First-principles data

CH₃CH(CH₃)OH* → CH₃C(CH₃)OH* + H* on Rh(111)
functional: harmonic transition-state theory on RPBE//rev-vdW-DF2
log10 of the forward rate constant in s⁻¹ (200 °C): 2.2
log10 of the forward rate constant in s⁻¹ (300 °C): 4.1
log10 of the forward rate constant in s⁻¹ (400 °C): 5.4
log10 of the backward rate constant in s⁻¹ (300 °C, per site at unit coverages): 6.6
log10 of the reaction probability per collision from the gas (300 °C): -13.4

CH₃C(C)O* dissociation into CH₃CO* and C* on Ir(111)
functional: harmonic transition-state theory on r²SCAN+rVV10//rev-vdW-DF2
remark: the same calculation in rev-vdW-DF2 missed its lab check on barriers
log10 of the forward rate constant in s⁻¹ (200 °C): 6.3
log10 of the forward rate constant in s⁻¹ (300 °C): 7.2
log10 of the forward rate constant in s⁻¹ (400 °C): 7.8
log10 of the backward rate constant in s⁻¹ (300 °C, per site at unit coverages): 4.6

reaction MoH(Cp)* → MoH* + (Cp)* on Mo/N-terminated β-Mo2N(001)
functional: harmonic transition-state theory on RPBE//rev-vdW-DF2
remark: only an estimate, as no saddle converged
log10 of the forward rate constant in s⁻¹ (200 °C): -7.7
log10 of the forward rate constant in s⁻¹ (300 °C): -4.1
log10 of the forward rate constant in s⁻¹ (400 °C): -1.6
log10 of the backward rate constant in s⁻¹ (300 °C, per site at unit coverages): 8.0

bond scission in SiH₃SiH₂* giving SiH₃* and SiH₂* on C49-TiSi₂(021) terminated by Si atoms (lattice constants a < c < b)
functional: harmonic transition-state theory on r²SCAN+rVV10//rev-vdW-DF2
remark: the same calculation in rev-vdW-DF2 missed its lab check on barriers
log10 of the forward rate constant in s⁻¹ (200 °C): 7.9
log10 of the forward rate constant in s⁻¹ (300 °C): 8.8
log10 of the forward rate constant in s⁻¹ (400 °C): 9.4
log10 of the backward rate constant in s⁻¹ (300 °C, per site at unit coverages): 3.1